Calculated properties

HSE06 on r2SCAN geometries gives an O atom (bonded to 2 In, 1 Ga and 1 Zn; 2.93 Å from the defect) at an O vacancy holding two H (charge 0; as two H on metals; the missing O was bonded to 2 In and 1 Zn; nearest metals In at 2.0 Å, In at 2.4 Å, Zn at 3.2 Å, Ga at 3.3 Å and Ga at 3.6 Å) in InGaZnO4 in the amorphous state (remark: such values missed their lab check; a learned potential made the glass) a C_Q (e²qQ/h) of ¹⁷O of 3.59 MHz.